We ran HSEsol on CrMnAs2 (Pmn21) (remark: doubtful: it relaxed to a cell whose proportions differ from the given one's by over 8%) and found that its volume is 17 Å³ per atom.

When Fe2Pd2Ni3 (C2/m) (+0.8% biaxial strain in the (001) plane) is calculated with SOGGA, the density of states within about 0.2 eV of the Fermi level is 0.981 states/eV per atom, the spin polarisation near the Fermi level is -70.70 % and the largest spin moment on one atom is 2.849 μB.

We ran HSE06 on cadmium germanium nitride (No. 166) (remark: doubtful) and found that its theoretical smallest direct gap is 0.384 eV.

When InLi₂Pr (No. 225) is calculated with PBEsol, the magnetic moment is 0.5 μB per atom.